Computed values

1. GeAsSe (space group Pnna), +3% uniaxial strain along [100]: HSE06+D3(BJ) theoretical E_g^dir 2.333 eV
2. GaIn4AsSb4 (space group R3m, rhombohedral), uniaxial [0001] strain of +1%: DFT (r2SCAN) volume per atom 33.0 Å³/atom